Calculated properties

formula & space group & case & functional & remark & result & measured \\
\hline
GaAl4Sb5 & Imm2 & (010) surface, another cut & r2SCAN+rVV10 & - & surface energy 0.76 J/m² & - \\
perovskite YGaO3 & Pnma & gap: HSE06, wavelength: 589, thickness: 500 & DFT (r2SCAN) & - & calculated Kane energy of the transition across the least direct gap 2.84 eV & - \\
tetragonal Fe2LuSi2 & I4/mmm & - & DFT (r2SCAN) & - & volume 15.0 Å³ per atom & - \\
Mg4VO5 & I4/m & temperature: 300 & Boltzmann equation in PET-OMat, on a structure that the potential relaxed and DFT didn't & without scattering by spins & mean lattice thermal conductivity at 300 K by the Boltzmann equation in a learned potential 22.33 W/(m K); lattice thermal conductivity in its best direction at 300 K by the Boltzmann equation in a learned potential 24.07 W/(m K); lattice thermal conductivity in its worst direction at 300 K by the Boltzmann equation in a learned potential 21.46 W/(m K); ratio of the best direction's lattice thermal conductivity to the worst's at 300 K by the Boltzmann equation in a learned potential 1.12; mean lattice thermal conductivity with one isotope of each element at 300 K by the Boltzmann equation in a learned potential 23.14 W/(m K); lattice thermal conductivity along a at 300 K by the Boltzmann equation in a learned potential 21.46 W/(m K) & - \\
orthorhombic Ti2HfN3 & Immm & - & Eliashberg theory (on r2SCAN's linear response, with PBEsol's spin-orbit correction) & - & coherence length without defects in r2SCAN, with any correction for spin-orbit coupling 46 nm; product of λ and the phonons' mean square energy in r2SCAN, with any correction for spin-orbit coupling 1054 meV²; logarithmic mean energy of the phonons that couple in r2SCAN, with any correction for spin-orbit coupling 26.6 meV & - \\
monoclinic GaIrY2 & P2_1/m & - & phonons alone in r2SCAN, at 300 K & - & mean free path of electrons at 300 K in r2SCAN 2.7 nm & - \\
rhombohedral W3Ta4Ti & R3m & - & DFT (r2SCAN) & - & bulk modulus 227 GPa & - \\
Ba2Pd2Sn & Immm & - & r2SCAN+rVV10 & - & plasma frequency along a 4.89 eV; plasma frequency along b 3.72 eV; plasma frequency along c 1.64 eV; highest plasma frequency of any direction 4.89 eV & - \\
HfFeCo4 & F-43m & - & DFT (r2SCAN) & - & largest atomic moment 3.12 μB; magnetisation 1.35 T; size of the spin polarisation at Fermi level 30 %; lead of parallel spins over the best other order 97 meV per magnetic atom & - \\
orthorhombic ZrGe2 & Cmcm & - & phonons alone in r2SCAN, at 300 K & - & mean free path of electrons at 300 K in r2SCAN, with any correction for spin-orbit coupling 10.4 nm; phonon-limited resistivity at 300 K 26.76 μΩ cm & resistivity 410 μΩ cm (298 K) \\
orthorhombic ordered In0.2Al0.8Sb(100) surface & Imm2 & - & r2SCAN+rVV10 & - & surface energy 0.71 J/m² & - \\
orthorhombic GaMgON & Pca2_1 & - & Boltzmann equation in r2SCAN & - & share of the lattice thermal conductivity that is tunnelling between modes at 300 K by the Boltzmann equation in r2SCAN 0.48 %; ratio of the best direction's lattice thermal conductivity to the worst's at 300 K by the Boltzmann equation in r2SCAN 1.57; lattice thermal conductivity in its worst direction at 300 K by the Boltzmann equation in r2SCAN 41.50 W/(m K); mean width of the phonons, as a share of their frequency, at 300 K by the Boltzmann equation in r2SCAN 0.43 %; mean lattice thermal conductivity in r2SCAN at 300 K 54.0 W/(m K) & - \\
orthorhombic TiGa2O5 & Cmcm & - & DFT (r2SCAN) & - & density 5.00 g/cm³; energy above competing phases 43 meV/atom; cohesive energy 5.58 eV/atom & - \\
rhombohedral Al6C3N2 & R-3m & temperature: 300, grain: 20 & DFT (r2SCAN) & - & lattice thermal conductivity along c at 300 K by the Boltzmann equation in r2SCAN 22.33 W/(m K) & - \\
tetragonal Pd2Zr(112) surface & I4/mmm & - & r2SCAN+rVV10 & - & work function 3.95 eV & - \\
trigonal CeLi2N2(10-12) surface & P-3m1 & - & DFT (r2SCAN) & - & surface energy 0.93 J/m² & - \\
monoclinic SbB3O6 & C2 & - & r2SCAN+rVV10 & - & formation energy -2.31 eV per atom & - \\
tetragonal PbSrLi2O4 & I-42m & - & hybrid DFT (HSE06) & - & calculated band gap 2.95 eV & - \\
cubic Zn8Ag3Mg3 & Pm-3m & spin-paired calculation & DFT (r2SCAN) & - & formation energy 0.04 eV per atom & - \\
CdMn2Cl6 & P-31m & - & r2SCAN+U+rVV10 & - & volume 23.5 Å³ per atom & - \\
rhombohedral ZnHgSeS & R3m & - & r2SCAN+rVV10 & - & density 6.55 g/cm³; energy above competing phases 84 meV/atom; cohesive energy 2.58 eV/atom & - \\
tetragonal Ba2O & P4/nmm & - & rev-vdW-DF2 & - & calculated band gap of a free layer 0.00 eV & - \\
tetragonal Co2BaN2(001) surface & I4/mcm & - & DFT (r2SCAN) & - & work function 1.53 eV & - \\
Bi2GeTe4 & R-3m & - & phonons at Γ and the response to a field (r2SCAN+rVV10) & - & static permittivity, as AMSET was given it 419.4; polar phonon's effective energy 16 meV & - \\